First-principles data

Crystal & Symmetry & Case & Theory & Remark & Result \\
\hline
3C-GaP & - & Ga vacancy (VGa), lowest-energy configuration for each charge state & HSE06 & it may have changed its form; not checked against measurements & formation energy shift for q = -2 at EF = EV under -2% in-plane biaxial strain on (001), energetically preferred orientation -398 meV \\
Si-I & - & Os in an interstitial position (Os_i), lowest-energy configuration for each charge state & HSE06 & a charge isn't stable at this strain & formation energy shift for q = +2 at EF = EV under -2% in-plane biaxial strain on (001), energetically preferred orientation 229 meV; formation energy shift for q = +2 at EF = EV under +2% in-plane biaxial strain on (001), energetically preferred orientation 302 meV; change in defect formation energy at -1% strain under uniaxial stress along [110] for charge state +2, most favorable orientation, Fermi level at the VBM 154 meV; change in defect formation energy at +1% strain under uniaxial stress along [110] for charge state +2, most favorable orientation, Fermi level at the VBM 69 meV \\
zinc-blende SiGe & F-43m & B on Ge's site next to a vacancy of Si, an ordered alloy, in its lowest form at each charge & HSE06 & it may have changed its form; a charge isn't stable at this strain; not checked against measurements & formation energy shift for q = +1 at EF = EV under -2% in-plane biaxial strain on (001), energetically preferred orientation -307 meV \\